Calculated properties

hydroxylated m-HfO2(001) surface with 7.6 nm⁻² of bridging OH, reaction O-H* + Zr(NMe2)4 → O-Zr(NMe2)3* + HNMe2 (first ligand exchange), 1.06 nm² cell by RPBE//r²SCAN+rVV10 (remark: not checked against measurements) => net energy change from isolated reactants to isolated products 0.03 eV, reaction energy at the best site found, after byproduct desorption and relative to the separated reactants -0.43 eV, reaction energy from isolated reactants to adsorbed products (before desorption) 0.52 eV, volatile by-product desorption energy -0.49 eV
the reaction Ta((CH3)3CN)(HN(CH3)2)(N(CH3)2)(NH)* → Ta((CH3)3CN)(N(CH3)2)(NH)* + HN(CH3)2* on N-terminated ε-TaN(10-11) by r²SCAN+rVV10//rev-vdW-DF2 (remark: this method puts whole depositions too far uphill) => reaction energy with each species adsorbed separately -1.15 eV
decomposition of HI* to H* and I* on the (10-12) surface of NbSi2, Si-terminated and precovered with 5.2 I per nm², 1.53 nm² cell by optB88-vdW//rev-vdW-DF2 (remark: not checked against measurements) => reaction energy with each species adsorbed separately -1.18 eV
reaction NO* → N* + O* on Al/Cu-terminated η2-CuAl(001) (axes b < c < a) by optB88-vdW//rev-vdW-DF2 (remark: not checked against measurements) => reaction energy with each species adsorbed separately -2.60 eV
AlN(10-10) surface passivated with one fluorine atom on every top-layer aluminum and one hydrogen atom on every top-layer nitrogen, etch step *Al + *NH2 + HCl(g) → *Al-Cl + NH3(g) (HCl turning NH2 into NH3; once the site has reacted with 1 HCl), 0.93 nm² cell by HSE06-D3(BJ)//r²SCAN+rVV10 (remark: not checked against measurements; includes the relief of any strain from the step before) => net energy change from isolated reactants to isolated products -0.43 eV, reaction energy from separated reactants to adsorbed products -0.23 eV
bare bixbyite In2O3(111), etch step *InCl2 + HCl(g) → *InCl2-Cl + H (on 1 O) (HCl splitting its H-Cl bond; once the site has reacted with 2 HCl), 1.78 nm² cell by r²SCAN+rVV10 (remark: not checked against measurements; other bonds change too; the product isn't quite the equation's; the reference surface relaxed to a lower form) => ΔE_rxn from isolated reactants to product -1.22 eV
the reaction CH2CCH* → CH2C* + CH* on Mo/Si-terminated tetragonal MoSi2(110) by rev-vdW-DF2 (remark: not checked against measurements) => reaction energy with each species adsorbed separately -0.84 eV
F-covered W(110) (0.9 F atoms per nm² on the terrace), etch step *WF5 + *F → WF6(g) (the W is an adatom, and takes F from the terrace), 1.13 nm² cell by RPBE//r²SCAN+rVV10 (remark: not checked against measurements; the initial surface has a lower form) => ΔE_rxn (to separated products) 1.48 eV, ΔE_rxn (to adsorbed products) 1.21 eV